First-principles data

crystal  space group  case  method  remark  result
CuGaW2O6  R3  +0.8% (0001) biaxial strain  rev-vdW-DF2  -  DOS within ~0.2 eV of EF 0.538 states/eV per atom
PbRuTeO6  P312  -2% biaxial strain in the (0001) plane  hybrid DFT (HSE06)  -  net magnetization 0.2 μB per atom
Sb3GaS4Te2  Cm  lattice parameters set to In3GaS4Te2 values  SOGGA  -  calculated energy band gap 0.0 eV
CrNiAuPd  Pmmm  -  DFT (LDA)  doubtful: it includes the strain energy of another functional's geometry  alloy formation enthalpy from the P4/mmm parent compounds CrAu2Pd and CrNi2Pd 45.24 meV per atom
α-tin monosulfide  Pnma  uniaxially strained by -1% along [001]  DFT (r2SCAN)  -  maximum distance from S to its first-shell neighbors 2.646 Å; ⟨ε⊥⟩ 0.291 %
BaAuInGe2  I-4m2  -  DFT (LDA)  -  calculated energy band gap 0.0 eV
TaNiSi  F-43m  +2% (001) biaxial strain  HISS  -  lowest q = 0 optical phonon frequency ν_opt (minus sign if imaginary) 232.7 1/cm
CrIr3  Pm-3m  +1.5% (110) biaxial strain  LDA (VWN)  -  DOS within ~0.2 eV of EF 0.777 states/eV per atom; Fermi-surface average of vF 5.272 10⁵ m/s; spin polarization near EF 40.50 %; largest local magnetic moment (spin contribution) 1.568 μ_B
Ca2Zn2S3Se  Pm  -  DFT (r2SCAN)  -  hole effective mass (harmonic mean over directions) 0.608 m_e
HfAgCu  I4mm  -  SevenNet-l3i5 (machine-learned potential)  -  lowest q = 0 optical phonon frequency ν_opt (minus sign if imaginary) 121.6 1/cm
LiYAuGa  F-43m  -  MACE-MPA-0 (machine-learned potential)  -  V/N 19 Å3/atom
Zn4SSe2Te  P-4m2  -  DFT (PBEsol)  -  lowest q = 0 optical phonon frequency ν_opt (minus sign if imaginary) 50.35 1/cm